Computed values

- KRbS [Pnma, No. 62]: r²SCAN+rVV10 C44 11.6 GPa, C55 10.9 GPa, C66 12.7 GPa
- Sn2MnY6 [P-62m, No. 189]: r²SCAN C11 110 GPa, C12 27.8 GPa, C13 42.4 GPa, C33 70.1 GPa, C44 45.2 GPa
- BaSrGaAl [Amm2]: r²SCAN C44 16.7 GPa, C55 6.4 GPa, C66 21.5 GPa
- Sn2Cu5S7 [C2, No. 5]: r²SCAN C11 118 GPa, C12 65.7 GPa, C13 51.6 GPa, C22 101 GPa, C23 68.0 GPa, C33 114 GPa
- Au2Se3O10 [Cmc2_1, No. 36]: r²SCAN+rVV10 C11 72.6 GPa, C12 -2.7 GPa, C13 22.7 GPa, C22 255 GPa, C23 20.8 GPa, C33 44.8 GPa
- Al16Fe3Zr4 [P4/mmm, No. 123]: r²SCAN C11 206 GPa, C12 70.9 GPa, C13 49.5 GPa, C33 226 GPa, C44 65.2 GPa, C66 94.3 GPa
- Bi4Ba3O12 [Im-3m, No. 229]: r²SCAN C11 251 GPa, C12 57.2 GPa, C44 61.4 GPa
- V2SiO7 [Pa-3]: r²SCAN C11 157 GPa, C12 26.4 GPa, C44 44.3 GPa